Formula	Space group	Functional	Remark	Formation energy [eV per atom]
Rb2PtC2	P-3m1	DFT (LDA)	doubtful: it includes the strain energy of another functional's geometry	0.00
ordered Ge0.125Si0.875	#35	SCAN+rVV10	-	0.12